O vacancy near the interface of orthorhombic Hf0.5Zr0.5O2(100) on amorphous Al2O3, 0.1 Å deep in the a-Al2O3 layer measured from interface 2, bonded to 2 Al, 1 Hf and 1 Zr | r2SCAN (remark: one site in one model; the glass itself may hold the carrier; the same calculation in HSE06 missed its lab check) | transition level above valence band of orthorhombic Hf0.5Zr0.5O2 (0/-1) 4.15 eV